Calculated properties

P4 Sb1 Y5(11-20) surface (R-3m, No. 166), 8.0 Å slab by DFT (PBEsol) -> γ_surf 1.46 J/m²